DFT results

Calculations on a rearranged form of hydroxylated tetragonal SrTiO3(001), SrO-ended, with OH that bridge two Sr and lattice OH, after replacing 1.7 OH per nm² by F (1.21 nm² cell) with r²SCAN+rVV10 (remark: from a provisional projection) yield a mean ICOHP of the intact Sr–O back bonds before modification, for surface Sr bonded to 1 F of the added atoms of -0.72 eV and a mean ICOHP of the intact Sr–O back bonds after modification, for surface Sr bonded to 1 added F of -0.71 eV.